First-principles data

Calculations on the reaction Ru(C2H5)(Cp)* → Ru(Cp)* + C2H5* on Ru(0001) with harmonic transition-state theory on rev-vdW-DF2 (remark: this method missed its lab check on barriers; no saddle, as the path falls straight to the products) yield a log₁₀ of the forward rate constant k_f (s⁻¹) at 200 °C of 10.6, a log₁₀ of the forward rate constant k_f (s⁻¹) at 300 °C of 11.0, a log₁₀ of the forward rate constant k_f (s⁻¹) at 400 °C of 11.2 and a log10 of the site-normalized backward rate constant in s⁻¹ at unit coverages, 300 °C of 5.6.
Calculations on the reaction BCl3* → BCl2* + Cl* on Mo(321) with harmonic transition-state theory on optB88-vdW//rev-vdW-DF2 (remark: the same calculation in rev-vdW-DF2 missed its lab check on barriers; a reactant or product has no intact minimum) yield a log₁₀ of the forward rate constant k_f (s⁻¹) at 200 °C of 12.5, a log₁₀ of the forward rate constant k_f (s⁻¹) at 300 °C of 12.5, a log₁₀ of the forward rate constant k_f (s⁻¹) at 400 °C of 12.6 and a reactive sticking coefficient at 300 °C (log10) of 0.0.